First-principles data

Si dangling bond (three C back bonds) near the interface of SiO$_{2}$ with the polar faces of 4H-SiC, 0.8 Å into the 4H-SiC from interface 1, the Si face, (0001), of 4H-SiC against SiO2, total charge 0, reaction: Si-H + H2O → Si-OH + H2 / HISS (remark: one path at one site in one model; not checked against measurements) / forward barrier 2.19 eV / reverse barrier 2.20 eV / reaction energy (final less initial state) -0.01 eV
Ge2O≡Si• center near the interface of HfO$_{2}$/SiO$_{2}$ with Si$_{0.75}$Ge$_{0.25}$(001) coherently strained to Si, 0.4 Å into the Si0.75Ge0.25 from interface 4, the lower (001) face of Si0.75Ge0.25 against SiO2, total charge 0, reaction: among the atoms of Si-H + HCl, a step that breaks Si-H, O-H and Hf-Cl and forms Si-Cl and H-H / HISS (remark: one path at one site in one model; a more direct path may be much lower; not checked against measurements) / forward barrier 2.48 eV
germanium dangling bond with two Si back-bonds and one Ge back-bond near the SiO$_{2}$/Si$_{0.5}$Ge$_{0.5}$(001) interface, Si$_{0.5}$Ge$_{0.5}$ relaxed, 1.4 Å into the Si0.5Ge0.5 from interface 1, total charge 0, reaction: Ge-H → bare Ge + H in a nearby bond / RPBE (remark: one path at one site in one model; the same calculation in HSE06 missed its lab check) / forward barrier 1.90 eV / reverse barrier 0.42 eV / reaction energy (final less initial state) 1.48 eV
dangling bond on a silicon atom with two Si and one O nearest neighbors, in the vicinity of the interface of the Si(001)/SiO$_{2}$/HfO$_{2}$ stack, 0.6 Å into the Si from interface 1, the upper (001) face of Si against SiO2, total charge 0, reaction: Si• + H2 → Si-H + H / HSE06 (remark: one path at one site in one model; the released atom ends up bonded, not free; this method missed its lab check) / forward barrier 1.23 eV / reverse barrier 0.73 eV / reaction energy (final less initial state) 0.50 eV
N dangling bond (backed by two Si) near the interface of Si$_{3}$N$_{4}$ on Si(001), 0.0 Å into the Si from interface 2, total charge +1, reaction: among the atoms of N-H + H in a bond of the channel, a step that breaks Si-H and Si-H and forms Si-Si and N-H / r2SCAN (remark: one path at one site in one model; a more direct path may be much lower; the reactants have a lower arrangement; the same calculation in HSE06 missed its lab check) / forward barrier 0.49 eV
a regular Si-Si bond near the interface of SiO2 on Si(001), 0.2 Å into the amorphous SiO2 from interface 2, total charge 0, reaction: Si-Si + HCl → Si-Cl + H-Si / HSE06 (remark: one path at one site in one model; an end point may not be fully relaxed; more than one step, with one saddle converged; not checked against measurements) / forward barrier 2.70 eV
N vacancy close to the Si$_{3}$N$_{4}$/Al$_{0.25}$Ga$_{0.75}$N interface for the two polar orientations of Al$_{0.25}$Ga$_{0.75}$N, 3.9 Å into the Al0.25Ga0.75N from interface 1, the metal face, (0001), of Al0.25Ga0.75N against Si3N4, total charge +2, reaction: H in the N vacancy → the vacancy + H on a nearby anion / HISS (remark: one path at one site in one model; not checked against measurements) / forward barrier 2.55 eV
dangling bond on a silicon atom with two Si and one O nearest neighbors, in the vicinity of the interface of the Si(001)/SiO$_{2}$/Hf$_{0.5}$Zr$_{0.5}$O$_{2}$ stack, 0.5 Å into the Si from interface 4, the lower (001) face of Si against SiO2, total charge 0, reaction: Si• + H2 → Si-H + H / HSE06 (remark: one path at one site in one model; the released atom ends up bonded, not free; this method missed its lab check) / forward barrier 1.03 eV / reverse barrier 1.42 eV / reaction energy (final less initial state) -0.38 eV
normal Zn-O bond near the amorphous SiO$_{2}$/amorphous InGaZnO$_{4}$ interface (model 2), 0.1 Å into the amorphous SiO2 from interface 1, total charge 0, reaction: Zn-O + H2 → Zn-H + H-O / HISS (remark: one path at one site in one model; may include a change elsewhere in the stack; not checked against measurements) / forward barrier 1.59 eV / reverse barrier 1.43 eV / reaction energy (final less initial state) 0.17 eV
near-interface V_S, amorphous HfO$_{2}$ on 1L WS$_{2}$, 1.5 Å into the monolayer WS2 from interface 1, total charge +1, reaction: H in the S vacancy → the vacancy + H on a nearby anion / HISS (remark: one path at one site in one model; not checked against measurements) / forward barrier 1.79 eV / reverse barrier 3.18 eV / reaction energy (final less initial state) -1.39 eV
Si DB backed by three O atoms near the Si$_{0.75}$Ge$_{0.25}$(001)/SiO$_{2}$ interface, Si$_{0.75}$Ge$_{0.25}$ strained to Si, 3.6 Å into the amorphous SiO2 from interface 2, total charge 0, reaction: Si• + HF → Si-F + H / HSE06 (remark: one path at one site in one model; the released atom ends up bonded, not free; not checked against measurements) / forward barrier 1.09 eV
an N vacancy near the interface of h-BN on monolayer WSe2, 1.9 Å into the h-BN from interface 1, total charge +2, reaction: H in the N vacancy → the vacancy + H on a nearby anion / r2SCAN+rVV10 (remark: one path at one site in one model; not checked against measurements) / forward barrier 1.53 eV / reverse barrier 1.25 eV / reaction energy (final less initial state) 0.27 eV